First-principles data

Task: estimate the rev-vdW-DF2 on r²SCAN+rVV10 geometries result for one NH3 molecule on free-standing pristine hexagonal bilayer SiO2 (remark: r2SCAN+rVV10 missed its lab check on the few such cases measured; partly strain, at r2SCAN+rVV10's lattice constant).
Answer: energy at the translocation transition state relative to the isolated gas species and membrane 0.90 eV, permeation barrier from the physisorbed state 1.03 eV and activation energy E_a from the in-pore minimum to the highest point of the crossing path 0.93 eV

Q: What does RPBE-D3(0) on r²SCAN+rVV10 geometries give for one O2 molecule on free-standing monolayer 1H-MoS2 with one S vacancy in the upper face (remark: r2SCAN+rVV10 missed its lab check on the few such cases measured; bonds of the sheet break open; one such state, which may not be the lowest)?
A: The energy relative to the free gas (dissociated and chemisorbed) is -2.90 eV.

Task: estimate the RPBE-D3(0) on r²SCAN+rVV10 geometries result for one CH₄ molecule on unsupported monolayer h-BN containing a four-vacancy cluster (one N site and its three first neighbors) with substitutional O at its 6 edge sites (remark: r2SCAN+rVV10 missed its lab check on the few such cases measured; partly strain, at r2SCAN+rVV10's lattice constant).
Answer: energy at the translocation transition state relative to the isolated gas species and membrane 1.97 eV and permeation barrier from the physisorbed state 2.11 eV

Task: estimate the RPBE-D3(0) on r²SCAN+rVV10 geometries result for one He atom on free-standing monolayer h-BN with a triangular nine-atom hole (six B and three N) whose 9 rim atoms each carry one H (remark: r2SCAN+rVV10 missed its lab check on the few such cases measured; partly strain, at r2SCAN+rVV10's lattice constant; only a gas that has settled in a well meets a barrier).
Answer: energy at the translocation transition state relative to the isolated gas species and membrane -0.040 eV

Task: estimate the rev-vdW-DF2 on r²SCAN+rVV10 geometries result for one CO molecule on freestanding N-doped porous graphene (pore of one missing six-atom ring, 6 substitutional N atoms at the rim) (remark: r2SCAN+rVV10 missed its lab check on the few such cases measured; one such state, which may not be the lowest).
Answer: energy relative to the free gas (chemisorbed) 0.13 eV